First-principles data

Zn2Ir4ReLi (P-6m2, No. 187) (temperature: 300) was studied in PET-OMAD, anharmonic (SCPH), on a structure that the potential relaxed and DFT didn't, where its static frequency of the softest supercell mode at 300 K from SCPH with an MLIP equals 13 cm⁻¹, its lowest cell-doubling ω_static (SCPH, 300 K, MLIP) equals 13 cm⁻¹, its anharmonicity measure σ^A at 300 K (SCPH, MLIP) equals 0.20, its F_vib(300 K, SCPH, MLIP) equals -22.8 meV/atom and its onset temperature of phonon stability (SCPH, ML potential) equals 0.0 K.
Within DFT (r2SCAN), Li5Al6H4 (R-3m) is found to have a formation enthalpy of -0.24 eV per atom.
In2CdY (P4/mmm, No. 123) was studied in DFT (r2SCAN), where its magnetic moment per atom equals 0.00 μB per atom.
HgGeSe3 (C222, No. 21) was studied in r2SCAN+rVV10, averaged at 300 K, where its average hole effective mass equals 0.85 m0.
Within r2SCAN+rVV10 with independent particles and r2SCAN+rVV10's gap, at 589 nm, GaInPdTe4 (I-4, No. 82) (gap: own, wavelength: 589, thickness: 500) is found to have a refractive index n (λ = 589 nm) of 4.50 and a refractive-index anisotropy at 589 nm of 0.029.
Within r2SCAN+rVV10, TaO4Cl (Pm, No. 6) is found to have a formation enthalpy of -1.65 eV per atom.
Within DFT (r2SCAN), CsTaMoO6 (Cc) is found to have a formation enthalpy of -2.62 eV per atom.
ordered Sn0.25Ge0.75Te (R3m, No. 160) was studied in r2SCAN+rVV10, where its density ρ equals 6.10 g/cm³ and its cohesive energy of the solid equals 3.29 eV per atom.